Formula	System	Theory	Remark	Binding energy (positive if bound) relative to interstitial H 4.3 Å into the amorphous Si3N4 (Fermi level at the VBM of Si) [eV]	Binding energy (positive if bound) relative to interstitial H 4.3 Å into the amorphous Si3N4 (Fermi level at mid-gap of Si) [eV]	Binding energy (positive if bound) relative to interstitial H 4.3 Å into the amorphous Si3N4 (Fermi level at the CBM of Si) [eV]
an N dangling bond (backed by two Si) with added H near the interface of Si3N4 on Si(001)	0.7 Å into the Si from interface 1	DFT-r2SCAN	one site in one model; a lower structure may be missing; the same calculation in HSE06 missed its lab check	1.31	1.31	1.31